DFT results

We ran HISS on Fr2AsOF5 (space group I4mm, #107) and found that its theoretical VBM–CBM gap is 6.1 eV.

When CuBa2F6 (space group Cmce, #64) is calculated with r2SCAN0, the theoretical VBM–CBM gap is 6.3 eV.

When PbMo3Nb3Si (space group R3, #146) is calculated with HSE12, the theoretical VBM–CBM gap is 0.0 eV.

We ran HSEsol on the (100) surface of SrGaN (space group P4/nmm) (5.7 Å film) and found that its theoretical VBM–CBM gap is 0.6 eV.

When Y3NiTe (space group P21/m) is calculated with HSE12s, the theoretical VBM–CBM gap is 0.0 eV.

When FeHfGe(001) surface (space group P4/nmm, #129) (film thickness 18.7 Å) is calculated with DFT (LDA), the theoretical VBM–CBM gap is 0.0 eV.

When Li6Zn5Sn (space group Immm) is calculated with rVV10, the theoretical VBM–CBM gap is 0.0 eV.

We ran hybrid DFT (HSE06) on Bi2ZnSr6(10-10) surface (space group P-62m, #189) (film thickness 15.3 Å) and found that its theoretical VBM–CBM gap is 0.0 eV.

We ran DFT (r2SCAN) on the (100) surface of La3Ni2Ge2 (space group Immm) (4.3 Å film) and found that its theoretical VBM–CBM gap is 0.0 eV.

When InZnRhSr(11-20) surface (space group R3m, #160) (film thickness 6.6 Å) is calculated with r2SCAN+D3(BJ), the theoretical VBM–CBM gap is 0.0 eV.

When MoNb11(010) surface (space group Cmmm, #65) (film thickness 13.8 Å) is calculated with HSE03, the theoretical VBM–CBM gap is 0.0 eV.

We ran DFT (LDA) on the (110) surface of MgCu2In (space group Fm-3m) (4.4 Å film) and found that its theoretical VBM–CBM gap is 0.0 eV.

When the (100) surface of Li2BaSiTe4 (space group I-42m) (3.7 Å film) is calculated with hybrid DFT (HSE06), the theoretical VBM–CBM gap is 2.4 eV.

When Lu3Sb3TeO12 (space group P1) is calculated with HSE12s, the theoretical VBM–CBM gap is 3.4 eV.

When AuNb2(100) surface (space group P4/nmm, #129) (film thickness 6.7 Å) is calculated with HISS+SOC, the theoretical VBM–CBM gap is 0.0 eV.

When WNbB(001) surface (space group Cmcm, #63) (film thickness 4.7 Å) is calculated with DFT (PBEsol), the theoretical VBM–CBM gap is 0.0 eV.

We ran HSEsol on Al2GaP3(10-10) surface (space group P31m, #157) (film thickness 17.3 Å) and found that its theoretical VBM–CBM gap is 2.3 eV.

We ran vdW-DF3-opt1 on ordered W0.5Mo0.5Ge2(110) surface (space group P4/mmm, #123) (film thickness 4.7 Å) and found that its theoretical VBM–CBM gap is 0.0 eV.

We ran M06 on ordered MgS0.8Te0.2 (space group I4/m, #87) and found that its theoretical VBM–CBM gap is 3.8 eV.

When ZnMg2N2 (space group I4/mmm, #139) is calculated with hybrid DFT (HSE06), the theoretical VBM–CBM gap is 1.3 eV.

We ran hybrid DFT (HSE06) on the (11-20) surface of Rb2MgFeH6 (space group P-3m1) (11.9 Å film) and found that its theoretical VBM–CBM gap is 2.2 eV.

We ran hybrid DFT (HSE06) on Al2NiTb (space group Cmcm, #63) and found that its theoretical VBM–CBM gap is 0.0 eV.

When Tl3OAt(10-10) surface (space group P63/mmc, #194) (film thickness 12.4 Å) is calculated with hybrid DFT (HSE06), the theoretical VBM–CBM gap is 2.2 eV.

When hexagonal YH3O3 is calculated with SCAN, the theoretical VBM–CBM gap is 4.3 eV.